When the (110) surface of rutile MoO2 [P42/mnm] (10.4 Å film) is calculated with SCAN+rVV10, the computed band gap is 0.00 eV.
When Ba2CaAu [R3m, no. 160] is calculated with HSE06, the computed band gap is 0.00 eV.